DFT results

crystal & system & theory & remark & PE vs. resting slab + distant projectile [eV] \\
\hline
GaN(0001) with 0.75 ML Cl (three per four top-layer Ga atoms) & one impact of a neutral 25 eV Kr atom, θ$_{i}$ = 0°, b = 1.42 Å from Cl at +1.8 Å and 0.16 Å from Ga at −0.1 Å relative to the top, T$_{slab}$ = 0 K, at max force on the projectile & RPBE on r2SCAN geometries & not checked against measurements; one trajectory, not a mean & 10.96 \\
non-crystalline Al$_{2}$O$_{3}$ with F, in reconstructed form & one impact of a neutral 35 eV Ar atom, incidence normal to the surface, impact site 0.1 Å from the uppermost Al atom, passing 0.84 Å from F sitting 1.3 Å above the top and 0.10 Å from Al sitting at the top, target at 0 K, taken at the strongest force on the projectile & RPBE on r2SCAN geometries & not checked against measurements; one trajectory, not a mean; a learned potential made the glass & 9.19 \\
bare amorphous InGaZnO4 & one impact of a neutral 25 eV Ar atom, incident along the normal, on a line that passes 1.57 Å from Ga 1.9 Å below the top and 1.76 Å from O 2.2 Å below the top, slab at 0 K, at the moment of the greatest force on the projectile & PBEsol on r2SCAN geometries & not checked against measurements; one trajectory, not a mean; a learned potential made the glass & 4.83 \\
uncovered W(100) substrate & one impact of a neutral 25 eV He atom, normal incidence, impact parameter 0.93 Å to a topmost W and 1.44 Å to a second W 1.5 Å below the top, T = 0 K, at maximum force on the projectile & r2SCAN+rVV10 on r2SCAN geometries & not checked against measurements; one trajectory, not a mean & 21.87 \\
clean Si(100)-p(2×2) (buckled dimers) + 13.5 F/nm² & one impact of a neutral 25 eV He atom, θ$_{i}$ = 0°, b = 0.72 Å from F at +1.0 Å and 1.81 Å from Si at −0.2 Å relative to the top, T$_{slab}$ = 0 K, at max force on the projectile & r2SCAN & not checked against measurements; one trajectory, not a mean & 15.29 \\
free monolayer of h-BN & one impact of a neutral 5 eV H atom, incident along the normal, aimed at a point 0.1 Å from the highest B atom, on a line that passes 0.10 Å from B at the top and 1.38 Å from N at the top, slab at 0 K, at the moment of the greatest force on the projectile & r2SCAN & not checked against measurements; one trajectory, not a mean & 4.79 \\
surface-fluorinated monoclinic HfO$_{2}$($\bar{1}$11) (F areal density 18.3 nm⁻²) & one impact of a neutral 25 eV Kr atom, θ$_{i}$ = 0°, b = 1.14 Å from F at +1.0 Å and 1.30 Å from Hf at −0.5 Å relative to the top, T$_{slab}$ = 0 K, at max force on the projectile & r2SCAN+rVV10 on r2SCAN geometries & not checked against measurements; one trajectory, not a mean & 11.52 \\
Mo(110)(2×1)-O at half-monolayer coverage, threefold-hollow sites & one impact of a neutral 25 eV Ar atom, normal incidence, aimed at a point 0.1 Å from the middle of the widest gap between the top atoms, trajectory passing 1.57 Å from a Mo atom 0.1 Å below the top and 1.60 Å from a Mo atom 0.1 Å below the top, slab at 0 K, at peak force on the projectile & r2SCAN+rVV10 on r2SCAN geometries & not checked against measurements; one trajectory, not a mean & 13.83 \\
slab of Si$_{0.5}$Ge$_{0.5}$(100)-(2×1) with one Cl at each end of every surface dimer & one impact of a neutral 25 eV Xe atom, incidence normal to the surface, impact site 0.1 Å from the uppermost Si atom, passing 0.64 Å from Cl sitting 1.9 Å above the top and 0.10 Å from Si sitting at the top, target at 0 K, taken at the strongest force on the projectile & r2SCAN+rVV10 on r2SCAN geometries & not checked against measurements; one trajectory, not a mean & 6.57 \\